First-principles data

compound	space group	system	method	remark	result
Pd<sub>2</sub>Si	P-62m	Cr at the Si position (Cr<sub>Si</sub>), most stable of the symmetry-inequivalent sites, chemical-potential limits from the pure elements or the onset of spontaneous vacancies, other compounds neglected	RPBE on r²SCAN geometries	not checked against measurements	Cr impurity formation energy in the Pd-rich limit, referenced to bulk Cr 0.14 eV; Cr impurity formation energy in the Si-rich limit, referenced to bulk Cr 2.13 eV
rhodium interstitial in amorphous In<sub>2</sub>O<sub>3</sub>	-	charge q = -1, E<sub>F</sub> − E<sub>VBM</sub> = E<sub>g</sub>/2, mean of the per-cell minimum-energy sites	HSE06 on r²SCAN geometries	not checked against measurements; a learned potential made the glass; charge or spin leaves the guest in some cells; an electronic state is unsure	solution energy relative to an isolated Rh atom -2.27 eV
MoC	P-6m2	interstitial W	optB86b-vdW on r²SCAN geometries	not checked against measurements; it pushes an atom of Mo off its site	dissolution energy of W, referenced to bulk W 8.81 eV
WSi<sub>2</sub>	I4/mmm	sulfur trapped by the silicon vacancy, S coordinated by 5 W and 9 Si, vacancy formation energy included, S from H<sub>2</sub>S releasing H<sub>2</sub>, removed Si referenced to elemental Si	DFT (r2SCAN)	not checked against measurements; vacancy energies converge slowly with the cell's size in this crystal	heat of solution without zero-point correction 2.30 eV; dissolution energy including zero-point vibrational energy 2.22 eV
W2C	P-31m	Sn on C's site, the lowest of the inequivalent sites	optB86b-vdW on r²SCAN geometries	not checked against measurements	solution energy of Sn relative to bulk Sn and diamond 7.28 eV
magnesium interstitial in amorphous Ni<sub>50</sub>Zr<sub>50</sub>	-	starting positions at the largest voids, after relaxation, mean over sites	RPBE on r²SCAN geometries	not checked against measurements; a learned potential made the glass	dissolution energy relative to bulk Mg 0.60 eV; transition-state solution energy for the easiest hop, relative to bulk magnesium 1.64 eV
Fe	Im-3m	interstitial Cl, ferromagnetic, most stable site, Cl next to 6 Fe, Cl taken from HCl with release of H2	RPBE	not checked against measurements; the small cell strains the interstitial, raising its energy	heat of solution without zero-point correction 5.68 eV; dissolution energy including zero-point vibrational energy 5.70 eV
Ti<sub>3</sub>SiC<sub>2</sub>	P6<sub>3</sub>/mmc	hydrogen trapped by the titanium vacancy, H at V_Ti, lowest-energy of the inequivalent Ti sites, CN = 3 Ti, one Si shifted from its own sublattice to an Ti site, E<sub>f</sub> of V_Ti included, μ_H from H<sub>2</sub> gas, μ_Ti from pure Ti	RPBE on rescaled r²SCAN geometries	not checked against measurements	heat of solution without zero-point correction 3.98 eV; solution energy with zero-point vibrational energy (ZPVE) evaluated at the r2SCAN level 4.05 eV
W	Im-3m	Ca substitutional (Ca<sub>W</sub>)	DFT (r2SCAN)	not checked against measurements	dissolution energy of Ca, referenced to bulk Ca 3.56 eV
AlRh	Pm-3m	K at the Al position (K<sub>Al</sub>), chemical-potential range limited by precipitation of the pure elements or by vacancies forming spontaneously, without other compounds as competing phases	optB86b-vdW on r²SCAN geometries	not checked against measurements	K impurity formation energy in the Rh-rich limit, referenced to bulk K 3.10 eV; K impurity formation energy in the Al-rich limit, referenced to bulk K 4.83 eV
strontium interstitial in amorphous AlN	-	charge q = +2, E<sub>F</sub> − E<sub>VBM</sub> = E<sub>g</sub>/2, mean of the per-cell minimum-energy sites	PBEsol on r²SCAN geometries	not checked against measurements; a learned potential made the glass; the glass settled further in some cells	dissolution energy relative to bulk Sr -0.43 eV; solution energy relative to an isolated Sr atom -2.24 eV
an extra Nb atom in hydrogenated amorphous silicon nitride (SiN:H) with 20% H	-	charge +2, Fermi level at mid-gap, mean over cells' lowest sites	HSE06 on r²SCAN geometries	not checked against measurements; the glass is a bond-switching model	solution energy relative to an isolated Nb atom -3.97 eV
HfC	Fm-3m	Ta at the Hf position (Ta<sub>Hf</sub>)	optB86b-vdW on r²SCAN geometries	not checked against measurements	defect formation energy of dissolved Ta, chemical potentials fixed by bulk Ta and bulk Hf 0.33 eV
TaN	P-62m	bromine trapped by the tantalum vacancy, symmetry-distinct Ta site of lowest energy, 6 Br–N and 1 Br–Ta contacts, vacancy creation included, Br<sub>2</sub> gas and elemental Ta as reservoirs	RPBE on rescaled r²SCAN geometries	not checked against measurements	heat of solution without zero-point correction 7.00 eV; solution energy with zero-point vibrational energy (ZPVE) evaluated at the r2SCAN level 7.02 eV
cobalt interstitial in amorphous Zr<sub>2</sub>Al<sub>2</sub>O<sub>7</sub>	-	charge q = +3, E<sub>F</sub> − E<sub>VBM</sub> = E<sub>g</sub>/2, mean of the per-cell minimum-energy sites	HSE06 on r²SCAN geometries	not checked against measurements; a learned potential made the glass	solution energy relative to an isolated Co atom -2.23 eV
iridium interstitial in amorphous MgSiO<sub>3</sub>	-	charge q = +2, E<sub>F</sub> − E<sub>VBM</sub> = E<sub>g</sub>/2, mean of the per-cell minimum-energy sites	PBEsol on r²SCAN geometries	not checked against measurements; a learned potential made the glass	dissolution energy relative to bulk Ir 5.24 eV; solution energy relative to an isolated Ir atom -3.13 eV
molybdenum interstitial in amorphous Ga<sub>2</sub>O<sub>3</sub>	-	charge q = +4, E<sub>F</sub> − E<sub>VBM</sub> = E<sub>g</sub>/2, mean of the per-cell minimum-energy sites	r²SCAN+rVV10 on r²SCAN geometries	not checked against measurements; a learned potential made the glass; charge or spin leaves the guest in some cells	dissolution energy relative to bulk Mo -3.01 eV
an extra W atom in amorphous HfAl2O5	-	charge +5, Fermi level at mid-gap, mean over cells' lowest sites	PBEsol on r²SCAN geometries	not checked against measurements; a learned potential made the glass	dissolution energy relative to bulk W 3.05 eV; solution energy relative to an isolated W atom -6.10 eV
HfN	Fm-3m	Br in an interstitial position (Br<sub>i</sub>), kick-out geometry (lowest energy), Br in the N site with the ejected N nearby, neighbours of Br: 4 N, 6 Hf, host N moved off lattice positions, Br source HBr, by-product H<sub>2</sub>	RPBE on rescaled r²SCAN geometries	not checked against measurements; the small cell strains the interstitial, raising its energy	heat of solution without zero-point correction 10.41 eV; solution energy with zero-point vibrational energy (ZPVE) evaluated at the r2SCAN level 10.43 eV
Ti<sub>2</sub>CN	I4<sub>1</sub>/amd	Fe in an interstitial position (Fe<sub>i</sub>), alloy with ordered site occupancies	PBEsol on r²SCAN geometries	not checked against measurements	dissolution energy of Fe, referenced to bulk Fe 5.88 eV
CoSi<sub>2</sub>	Fm-3m	Re at the Co position (Re<sub>Co</sub>), chemical-potential range limited by precipitation of the pure elements or by vacancies forming spontaneously, without other compounds as competing phases	PBEsol on r²SCAN geometries	not checked against measurements	Re impurity formation energy in the Co-rich limit, referenced to bulk Re 2.61 eV; Re impurity formation energy in the Si-rich limit, referenced to bulk Re 0.87 eV
platinum interstitial in amorphous Ni<sub>50</sub>Ta<sub>50</sub>	-	starting positions at the largest voids, after relaxation, mean over sites	DFT (r2SCAN)	not checked against measurements; a learned potential made the glass	dissolution energy relative to bulk Pt -0.58 eV; transition-state solution energy for the easiest hop, relative to bulk platinum 1.16 eV
Al<sub>3</sub>Ru<sub>2</sub>	I4/mmm	La at the Al position (La<sub>Al</sub>), most stable of the symmetry-inequivalent sites, chemical-potential limits from the pure elements or the onset of spontaneous vacancies, other compounds neglected	PBEsol on r²SCAN geometries	not checked against measurements	La impurity formation energy in the Ru-rich limit, referenced to bulk La 1.89 eV; La impurity formation energy in the Al-rich limit, referenced to bulk La 3.00 eV
TaSi<sub>2</sub>	P6<sub>2</sub>22	sulfur trapped by the tantalum vacancy, S coordinated by 5 Si and 1 Ta, vacancy formation energy included, S from H<sub>2</sub>S releasing H<sub>2</sub>, removed Ta referenced to elemental Ta	r²SCAN+rVV10 on rescaled r²SCAN geometries	not checked against measurements	heat of solution without zero-point correction 4.83 eV; solution energy with zero-point vibrational energy (ZPVE) evaluated at the r2SCAN level 4.75 eV